Computed values

- trigonal BaMgCdAs₂ (No. 156): r2SCAN+rVV10 average net Bader charge per Ba atom 1.33 e, average net Bader charge per Mg atom 1.59 e, average net Bader charge per Cd atom 0.39 e, average net Bader charge per As atom -1.66 e
- monoclinic CuSe₃O₉ (No. 9): DFT (r2SCAN) energy above the hull (EAH) 76 meV atom⁻¹, E_coh 3.42 eV/atom, density ρ 3.65 g cm⁻³
- triclinic C₁₆H₂₈Cl₆MnN₄ (No. 2): r2SCAN+rVV10 C24 -1.7 GPa, C25 1.4 GPa, C26 3.1 GPa, C34 7.2 GPa, C35 6.9 GPa, C36 3.2 GPa
- RbNaMoF6 (P-31c): hybrid DFT (HSE06) theoretical band-gap energy 2.28 eV
- cubic ThNH (No. 216): hybrid DFT (HSE06) theoretical band-gap energy 3.42 eV
- orthorhombic HfMo₅ (No. 65): DFT (r2SCAN) Fermi-level density of states g(EF) in the presence of SOC 0.55 per eV per atom
- NiCu (Pmma): DFT (r2SCAN) Cu quadrupolar coupling constant CQ (absolute value) 3.03 MHz, highest NQR transition frequency for Cu 1.52 MHz
- Ta2Nb3Mo3 (Immm): DFT (r2SCAN) volume 17.0 Å3/atom
- monoclinic NaCeCuCl₆ (No. 15): r2SCAN+rVV10 m(Ce) 0.68 μ_B, m(Cu) -0.45 μ_B
- monoclinic MnWMoO₆ (No. 7): r2SCAN+U theoretical Eg^dir 1.30 eV, theoretical band gap with SOC 1.00 eV
- rhombohedral Ca₂NiTiO₆ (No. 148): hybrid DFT (HSE06) theoretical band-gap energy 2.06 eV
- monoclinic LaCoGa (No. 12): DFT (r2SCAN) G 32.8 GPa, Young's modulus (Y) 83.4 GPa, Poisson ratio 0.27, density ρ 7.41 g cm⁻³, bulk modulus B 54.8 GPa, universal elastic anisotropy index 3.7